OsTc in P6̄m2, #187 by DFT-r2SCAN → computed band gap 0.0 eV
CaEuF₈Li₂ in I4̄, #82 by r2SCAN shifted to the HSE06 gap → computed optical absorption onset relative to Eg 0.14 eV, absorption threshold for vertical transitions at α = 10 μm⁻¹ 0.59 eV, 589 nm absorption coefficient due to k-conserving transitions 5.5 per μm, maximum theoretical PV efficiency for a 0.5-micrometer-thick absorber (direct absorption only) 8.8 %
Sc3Zr2In in Pmc21 by DFT-r2SCAN → C11 140 GPa, C12 42.7 GPa, C13 52.4 GPa, C22 134 GPa, C23 45.3 GPa, C33 116 GPa
Ag₂Br₆NaSc in R3, #146 by r2SCAN+rVV10 → sodium electric field gradient (Vzz) 0.016 ×10²¹ V/m², asymmetry parameter of the electric field gradient at Na 0.00, magnitude of CQ(Na) 0.040 MHz, highest Na NQR frequency 0.020 MHz, scandium electric field gradient (Vzz) -0.043 ×10²¹ V/m², asymmetry parameter of the electric field gradient at Sc 0.00